First-principles data

crystal  symmetry  method  result
Ti3GaN  Cmcm, No. 63  r²SCAN  elastic constant C44 109 GPa; elastic constant C55 132 GPa; elastic constant C66 147 GPa
Ba3BiTe  P21/m, No. 11  r2SCAN+rVV10  elastic constant C11 35.6 GPa; elastic constant C12 21.4 GPa; elastic constant C13 10.1 GPa; elastic constant C22 48.3 GPa; elastic constant C23 9.6 GPa; elastic constant C33 37.5 GPa